| formula | space group | case | method | remark | specific surface energy [J/m^2] |
|---|---|---|---|---|---|
| ZnPdIn2Te4 (110) | I-42m | - | r²SCAN | - | 0.28 |
| Na7Ca2Pd | P4/mmm | (101) surface | r²SCAN | - | 0.36 |
| TaW2B | Cmcm | (061) surface | r²SCAN | - | 3.68 |
| CaW4C4 (110) | I4/m | - | GGA-PBEsol | - | 2.14 |
| CaIrO3 | Cmcm | (131) surface | r²SCAN | - | 1.58 |
| BeSiB2P4 (110) | I-4 | - | r²SCAN | may be polar | 1.52 |
| ZnAlSbTe (01-18) | R3m | - | r2SCAN+rVV10 | - | 0.61 |
| Hf3TiN4 (01-18) | R-3m | - | r²SCAN | - | 1.59 |
| Li2PdSi (331) | F-43m | - | r²SCAN | - | 0.94 |
| CoNi8 (301) | I4/mmm | - | r²SCAN | - | 2.18 |
| nickelic oxide (Ni2O3) | R-3c | (01-12) slab | r²SCAN | - | 1.13 |
| MgPdAs (114) | I4/mmm | - | GGA-PBEsol | - | 0.93 |
| LaSnBi | Cmcm | (150) surface | r²SCAN | - | 0.75 |
| bismuth pyrotitanate (Bi2Ti2O7) | P41 | (101) slab | r²SCAN | - | 0.78 |
| Ti7Ta3C8 (102) | Pm | - | GGA-PBEsol | - | 2.31 |
| Ga3OCl5 (01-1) | P-1 | - | r2SCAN+rVV10 | - | 0.16 |